First-principles data

According to MVS, NbTiPt6 (#123) (in the NbCrPt6 lattice) has an electronic density of states near the Fermi level (within about 0.2 eV) of 1.115 states/eV per atom.